Simulation summary

TPSS predicts that HfTaMo2 (P4/mmm) has a volume per atom of 17 Å^3/atom.

PBE0 gives 1T-SnS2 (+1.5% shear deformation between [11-20] and [1-100]) a theoretical lowest direct band-gap energy E_dir of 3.395 eV. Experiment gives unstrained SnS2 (CdI2 type, P-3m1) a smallest direct gap of 2.88 eV (single crystal, forbidden direct transitions, optical absorption).

rMS-RPBEl predicts that NaSrInF6 (P312) (at 7.5 GPa) has a volume per atom of 15 Å^3/atom.

r²SCAN predicts that orthorhombic Mg2Cu3In (Cmmm, No. 65) (remark: without LO-TO splitting) has a highest phonon wavenumber at q = 0 (without LO–TO splitting) of 291 cm⁻¹.

PET-OMat-S (machine-learned potential) gives tetragonal Al2SbAs (P4/mmm, No. 123) a lowest zone-center optical phonon frequency (negative if imaginary) of -78.25 cm⁻¹.

r²SCAN predicts that Mg3HgO4 (Pmmm) has a volume per atom of 11 Å^3/atom.

PBEsol predicts that MgCdZnTeSe2 (Pm) has a hole conductivity effective mass (directional harmonic mean) of 0.271 m0, a G_VRH of 16.60 GPa, an isotropic Young's modulus in the Voigt–Reuss–Hill (VRH) scheme of 44.72 GPa, a highest phonon frequency at q = 0 for the cell used in the calculation of 302.1 cm⁻¹, a formation energy referenced to the R3m phases of MgCdZnTe3 and MgCdZnSe3 of 11.08 meV per atom and a Poisson's ratio (Hill) of 0.347.

PBEsol gives monoclinic BaSrCu4O6 (C2/m, No. 12) a formation enthalpy of -1.3 eV/atom.